ordered GaSb0.75As0.25 (I-42m)
functional: HSE
computed smallest valence-to-conduction band separation at the same k-point: 0.88 eV
computed energy gap including spin-orbit interaction: 0.66 eV
observed: GaSb0.75As0.25 (alloy, F-43m): band gap 0.68 eV (polycrystal, 300 K, optical)